{"compound": "Na₂Te(111) with a Cu(111) overlayer", "method": "r²SCAN+rVV10", "remark": "this method failed a lab check: work of separation", "work of separation [J/m²]": 0.586}